Simulation summary

When hexagonal La2O3 with a bare (0001) surface is calculated with HSE06 ΔSCF on r2SCAN+rVV10 geometries (remark: its lab check passed, but had no case like this; the substrate's O line converged slowly), the interior O 1s XPS peak position (ca. 5 Å deep) on a vacuum-referenced binding-energy scale calibrated with one measured line is 533.09 eV.
We ran r2SCAN+rVV10 on acetone adsorbed on TiN(111), with a full layer of NH in the places of the next N (coverage 1.08 per nm², intact) (remark: an idealized termination) and found that its shortest nonbonded H···H distance between adsorbate and surface is 2.10 angstrom.
When SiC adsorbed on the Si-terminated C54 TiSi2(111) surface is calculated with optB88-vdW//rev-vdW-DF2 (remark: the same calculation in rev-vdW-DF2 missed its lab check), the formation energy w.r.t. CH4(g) + SiH4(g) + H2(g) is 1.12 eV.
When the anatase polymorph of TiO2 with 1 O-site vacancy and substitution of 1 Ti by Be per 12 formula units (stress-free Cm phase, most stable arrangement tested, ideal anatase frame with a ≤ b) is calculated with r2SCAN+rVV10 (remark: not checked against measurements; includes local shifts around the defects), the polar displacement parallel to a averaged over titanium sites is 0.000 angstrom, the polar displacement parallel to b averaged over titanium sites is 0.064 angstrom, the average polar displacement of Ti along c is 0.028 angstrom and the ionic polarization calculated from formal charges is 8.4 μC/cm2.
We ran DFT (r2SCAN) on a near-interface N dangling bond back-bonded to two Si for Si3N4 on Si(001) (0.5 Å into the amorphous Si3N4 from interface 2, total charge 0, reaction: N• + H2 → N-H + H) (remark: one path at one site in one model; the released atom ends up bonded, not free; a carrier stays in the bands, so the reacting atoms have another charge; only H's modes are counted; not checked against measurements) and found that its ΔZPE of the forward barrier for H is -0.078 eV, its zero-point energy of the transition state minus that of the reactant state, with deuterium is -0.055 eV, its zero-point vibrational energy correction to the reverse activation barrier, ordinary hydrogen (¹H) is -0.193 eV, its zero-point energy correction to the reverse barrier for deuterium is -0.137 eV, its zero-point energy correction to the reaction energy, with hydrogen is 0.115 eV and its ΔE_ZPE (reaction, D) is 0.081 eV.
When Cl on N's site in wurtzite AlN in P63mc (neutral, Cl relaxed off the site, 1e20 defects/cm³) is calculated with HSE06 (partly with r2SCAN force constants) + T-matrix and Boltzmann transport (remark: the same calculation in r2SCAN missed its lab check; the change in the bonds probably reaches beyond the atoms calculated), the average phonon-defect scattering rate at 2 THz due to force-constant changes only is 15 ns⁻¹, the average phonon-defect scattering rate at 3 THz due to force-constant changes only is 380 ns⁻¹, the average phonon-defect scattering rate at 4 THz due to force-constant changes only is 240 ns⁻¹, the average phonon-defect scattering rate at 6 THz due to force-constant changes only is 100 ns⁻¹, the average phonon-defect scattering rate at 8 THz due to force-constant changes only is 160 ns⁻¹ and the average phonon-defect scattering rate at 12 THz due to force-constant changes only is 200 ns⁻¹.
We ran DFT (r2SCAN) on a Zn atom (bonded to 4 O; 2.53 Å from the defect) at interstitial H (charge +1; as a hydroxyl; nearest metals Zn at 2.5 Å, Zn at 2.5 Å, In at 2.6 Å, Zn at 2.7 Å and Ga at 3.1 Å) in amorphous-phase InGaZnO4 (remark: such values missed their lab check; a learned potential made the glass; includes a lasting rearrangement of the glass; the sign means little, as η is near 1) and found that its ⁶⁷Zn C_Q is -28.4 MHz and its η (EFG) is 0.92.
We ran CCSD(T)//PBE0-D3(BJ) on the gas-phase reaction NbF4I → NbF4 + I (remark: not checked against measurements) and found that its bond dissociation enthalpy (BDE) at 298 K is 205.2 kJ mol⁻¹.
When the gas-phase reaction MoOF4 + SiH3NHSiH3 → MoO(N(SiH3)2)F3 + HF (second reactant: a molecular model of an imide bridge; surface modeled: silicon nitride) is calculated with PBE0-D3(BJ)//ωB97X-D3(BJ) (remark: not checked against measurements), the heat of reaction ΔH at 298 K is 24.1 kJ mol⁻¹.
We ran ωB97M-V//ωB97X-D3(BJ) on the dissociation of gaseous BBrI⁺ into BBr and I⁺ (remark: not checked against measurements) and found that its dissociation energy (T = 0 K) is 5.26 eV.
When an O atom (bonded to 1 In, 1 Ga and 1 Zn at 1.82 to 2.10 Å) in a-InGaZnO (In:Ga:Zn = 1:1:2) (quenched sample no. 2, free of defects) is calculated with HSE06 on r2SCAN geometries (remark: such values missed their lab check; a learned potential made the glass), the ¹⁷O quadrupolar coupling constant C_Q is 4.90 MHz.
We ran rev-vdW-DF2//r2SCAN+rVV10 on a neutral As atom on Ge's site in clean Ge(111)-2×2 with adatoms (1.66 nm² cell) (remark: r2SCAN+rVV10 missed its lab check; its electronic state is in doubt) and found that its segregation energy from the sixth atomic layer to the top atomic layer (a site that bears an adatom) (negative if favourable) is -0.57 eV.